{"compound": "gas-phase reaction HfCpCl3 + SiH3OH → Hf(OSiH3)Cl3 + CpH", "system": "second reactant: a molecular model of a lone silanol, in its smallest model; surface modeled: silica", "method": "transition-state theory with Eckart tunneling on PBE0-D3(BJ)//ωB97X-D3(BJ)", "remark": "not checked against measurements", "log₁₀ of the second-order rate constant (cm³ molecule⁻¹ s⁻¹) in the infinite-pressure limit at 100 °C": -23.6, "log₁₀ of the second-order rate constant (cm³ molecule⁻¹ s⁻¹) in the infinite-pressure limit at 200 °C": -21.9, "log₁₀ of the second-order rate constant (cm³ molecule⁻¹ s⁻¹) in the infinite-pressure limit at 300 °C": -20.7, "log₁₀ of the second-order rate constant (cm³ molecule⁻¹ s⁻¹) in the infinite-pressure limit at 400 °C": -19.9}